Simulation summary

| compound | symmetry | theory | reflectance at a wavelength of 450 nm [%] | reflectance at a wavelength of 550 nm [%] | reflectance at a wavelength of 633 nm [%] | reflectance at a wavelength of 650 nm [%] |
|---|---|---|---|---|---|---|
| MgPd15Sb4 | P4/mmm | r²SCAN | 63 | 65 | 64 | 64 |
| La2Rh3IrSn4 | P-4m2 | r²SCAN | 44 | 48 | 47 | 47 |
| WRu3Ga2 | P4/mmm | r²SCAN | 54 | 52 | 53 | 52 |
| LaPdPtGa | P-6m2 | r²SCAN | 41 | 40 | 50 | 54 |
| Sc3Zr3NiTe2 | P-62m | r²SCAN | 45 | 44 | 51 | 52 |
| Ti2MnGa | P4/mmm | r²SCAN | 60 | 57 | 53 | 53 |
| Ca5Ag4Zn | P4/mmm | r²SCAN | 49 | 62 | 68 | 68 |
| Pt2Ga | Pmma | r²SCAN | 58 | 61 | 64 | 65 |